First-principles data

According to r2SCAN+rVV10, W5B21 (P63/m) has a bulk modulus B of 297 GPa.